Computed values

compound	case	method	remark	initial-state O 1s binding-energy shift (relative to its element's mean in the defect-free film) [eV]	initial-state O 1s binding-energy shift (relative to the same atom without the defect) [eV]
amorphous In-Ga oxide (In:Ga = 1:5)	O atom (bonded to 1 In and 2 Ga; 3.07 Å from the defect) at an O vacancy (charge +2; the missing O was bonded to 1 In and 2 Ga; nearest metals Ga at 2.2 Å, In at 2.3 Å, Ga at 2.7 Å, Ga at 2.9 Å and Ga at 3.3 Å)	r²SCAN	not checked against measurements; a learned potential made the glass; without the cell's charged background, about 0.2 eV higher per unit of positive charge; with the core hole its sign may differ	0.32	0.35